ωB97M-V//ωB97X-D3(BJ) gives the gas-phase dissociation SiH2(NHtBu)⁺ → SiH(NHtBu)⁺ + H (remark: not checked against measurements) a ΔE_diss(0 K) of 3.88 eV.